Calculated properties

At the SCAN+rVV10 level, α-arsenic(III) telluride [C2/m] (-1% (001) biaxial strain) shows an energy relative to the unstrained cell of 1.154 meV/atom and a mean in-plane stress, positive in tension of -0.621 GPa.

According to MACE-MPA-0 (machine-learned potential), B19 MoIr [Pmma] (+2% biaxial strain in the (001) plane, other dimensions held) has an energy relative to the unstrained cell of 28.29 meV/atom and a mean in-plane stress, positive in tension of 14.19 GPa.

At the r2SCAN+D4 level, ordered GaAs0.5Sb0.5 [Cm] (-3% [100] uniaxial strain) shows an energy relative to the unstrained cell of 8.717 meV/atom and a uniaxial stress, positive in tension of -3.683 GPa.

At the PET-OMAD-S+D3(BJ) (machine-learned potential) level, Ba2HfSe4 [I4/mmm] (+0.5% (001) biaxial strain) shows an energy relative to the unstrained cell of 0.583 meV/atom and a mean in-plane stress, positive in tension of 0.628 GPa.

At the DFT-PBEsol level, ordered Si1.5Ge0.5C3 [Cm] ((100) biaxial strain, ε_∥ = +1.5%, ε_⊥ = 0) shows an energy relative to the unstrained cell of 7.179 meV/atom and a mean in-plane stress, positive in tension of 7.392 GPa.

According to PBEsol+D3, Ca2PF [Pmmn] (+2% (001) biaxial strain) has an energy relative to the unstrained cell of 5.442 meV/atom and a mean in-plane stress, positive in tension of 2.044 GPa.

According to MACE-MPA-0 (machine-learned potential), ScInBiO2 [I4mm] (+2.4% biaxial strain in the (001) plane) has an energy relative to the unstrained cell of 8.474 meV/atom and a mean in-plane stress, positive in tension of 2.899 GPa.

According to DFT (r2SCAN), InGa3P3Sb [P3m1] (-0.8% (11-20) biaxial strain) has an energy relative to the unstrained cell of 1.164 meV/atom and a mean in-plane stress, positive in tension of -1.091 GPa.

According to DFT-PBEsol, Ba3Sr3As2PBr3 [Cm] ((010) biaxial strain, ε_∥ = +3.6%, ε_⊥ = 0) has an energy relative to the unstrained cell of 17.05 meV/atom and a mean in-plane stress, positive in tension of 2.040 GPa.

According to vdW-DF2, B4N3P [Cm] ((001) biaxial strain, ε_∥ = -1.5%, ε_⊥ = 0) has an energy relative to the unstrained cell of 7.723 meV/atom and a mean in-plane stress, positive in tension of -10.86 GPa.

According to rVV10, Sb2S2Se [R-3m] ((0001) biaxial strain, ε_∥ = -2.25%, ε_⊥ = 0) (remark: doubtful) has an energy relative to the unstrained cell of 10.27 meV/atom.

According to PET-MAD-S 1.6 (machine-learned potential), magnesium cyanamide [R-3m] (+1% [0001] uniaxial strain) has an energy relative to the unstrained cell of 1.073 meV/atom and a uniaxial stress, positive in tension of 3.263 GPa.

At the PET-OMat-S (machine-learned potential) level, sphalerite zinc(II) selenide (+1.5% [001] uniaxial strain) shows an energy relative to the unstrained cell of 0.884 meV/atom and a uniaxial stress, positive in tension of 0.781 GPa.

According to PET-OMat-S (machine-learned potential), LiLu2RuO6 [P21/c] (-0.8% uniaxial strain along [010]) has an energy relative to the unstrained cell of 0.409 meV/atom and a uniaxial stress, positive in tension of -1.412 GPa.

At the DFT-PBEsol level, AlIn3N2PAs [P1] (-1% [001] uniaxial strain) shows an energy relative to the unstrained cell of 0.655 meV/atom and a uniaxial stress, positive in tension of -1.109 GPa.

According to GAM, Cu2CaGeTe4 [I-42m] (-1.6% biaxial strain in the (100) plane) has an energy relative to the unstrained cell of 2.041 meV/atom and a mean in-plane stress, positive in tension of -0.553 GPa.